Computed values

Hf1 Os2 Sc1 (space group Fm-3m) by r2SCAN meta-GGA → bulk resistivity at room temperature 6 μΩ cm
Na2GeTeO6 (space group R3) by r2SCAN meta-GGA → total magnetic moment per atom 0.0 μB per atom
CaCd2In (space group P4/mmm), wavelength: 633, thickness: 10 by PBEsol, from the optical spectrum → ωp,intra 7.33 eV
Ga2 Li1 N4 V1 (space group I-42m) by DFT (PBEsol) → density ρ 4.75 g cm⁻³
Al2 As4 Ca3 (space group Pnnm) by r2SCAN+rVV10 → E_form -1.2 eV/atom
Mn1 Si1 Tc2 (space group Fm-3m) by r2SCAN meta-GGA → density ρ 8.96 g cm⁻³, energy relative to competing phases -100 meV atom⁻¹, cohesive energy Ec 5.53 eV/atom, density of states at the Fermi level 0.47 per eV per atom
As1 Ga2 Se2 Si1 (space group P3m1) by r2SCAN+rVV10 → density ρ 4.63 g cm⁻³, energy relative to competing phases 19 meV atom⁻¹, cohesive energy Ec 3.70 eV/atom
La2Pt (space group Pnma) by anisotropic Eliashberg theory in r2SCAN → anisotropic Migdal–Eliashberg critical temperature Tc calculated with r²SCAN 3.6 K
gallium selenide (space group C2/m) by r2SCAN+D4 → E_form -0.6 eV/atom; vs expt.: GaSe (phase not stated): formation enthalpy = -35 kcal/mol (298 K, combustion calorimetry)
Pt5 Sb1 Tl1 (space group P4/mmm) by isotropic Eliashberg theory in PBEsol → superconducting transition temperature from isotropic Eliashberg theory 0.0 K
Ag1 Na1 Sb1 (space group F-43m) by r2SCAN meta-GGA → lowest principal plasma energy 5.16 eV, solar absorptance αs (flat surface) 41 %, quasi-static Q_LSPR (−ε1/ε2) at 633 nm 1.63, reflectivity at 633 nm 64 %, T_vis (daylight, 10 nm thick film) 83 %, variation of reflectance R with polarisation at 633 nm 0 points
Nb2 O7 Te1 (space group P212121) by r2SCAN+D4 → cell volume per atom 13 Å³/atom
CaC2O2N2 (space group R32) by HSE06 hybrid DFT → cell volume per atom 11 Å³/atom
H4 Ta3 Zr1 (space group P2/m) by r2SCAN meta-GGA → total magnetic moment per atom 0.0 μB per atom
Cs2Ti6O13 (space group C2/m) by HSE06 hybrid DFT → E_form -3.0 eV/atom
potassium tetrachloroplatinate(II) (space group P4/mmm) by r2SCAN meta-GGA → ion-clamped dielectric constant 2.66, minimum optical phonon frequency at q = 0 81 cm-1, wavenumber of the highest vibrational mode at the Brillouin zone center with TO–LO splitting 328 cm-1